Calculated properties

| Crystal | Space group | System | Method | Remark | ΔH$_{sol}$ at saturation [eV] | Volume change [Å³ per solute atom] |
|---|---|---|---|---|---|---|
| Mn2Ge | P63/mmc | dilute Zn solute | DFT-r2SCAN | it replaces Ge | -0.12 | -0.1 |
| D024 Pd$_{3}$Zr | - | Ir at infinite dilution | DFT-r2SCAN | it replaces Pd | -0.09 | -0.7 |
| orthorhombic vanadium chromium carbide (VCr$_{2}$C) | Cmcm | Ir at infinite dilution | DFT-r2SCAN | it replaces V | 0.32 | 1.8 |
| orthorhombic titanium boride (Ti$_{3}$B$_{4}$) | Immm | dilute Ba$_{Ti}$ | DFT-r2SCAN | - | 7.62 | 9.9 |
| tetragonal titanium germanide (Ti$_{3}$Ge) | I-4 | As at infinite dilution | DFT-r2SCAN | it replaces Ge | -0.10 | -1.8 |
| W2C | P-31m | dilute Ga solute | DFT-r2SCAN | it replaces W | 1.74 | 0.1 |
| monoclinic nickel palladium silicide (Ni$_{3}$PdSi$_{4}$) | P2$_{1}$/m | Ga at infinite dilution | DFT-r2SCAN | it replaces Si | 0.10 | 1.7 |
| tetragonal intermetallic HoMn$_{4}$Al$_{8}$ | I4/mmm | Cu at infinite dilution | DFT-r2SCAN | it replaces Mn | 0.09 | -1.3 |